crystal; system; functional; remark; excess stress per surface in the direction of the 7.86 Å cell edge (positive values tensile) [N/m]; surface excess stress per side of the slab, at right angles to the 7.86 Å cell axis (negative if compressive) [N/m]; abs. excess shear stress (per face, along the 7.86 Å cell axis) [N/m]
a free-standing (0001) film of 4 cation layers cut from hexagonal (P-3m1) La2O3; indexed on a 3.9 × 3.9 × 6.1 Å cell, 2×2 cell, with 7 H2O taken up on each face per 53 Å² cell; r2SCAN+rVV10; "not checked against measurements; the film left that phase as it relaxed, and what it became depends on the search; the phase may yet survive in DFT"; -2.04; -1.69; 0.08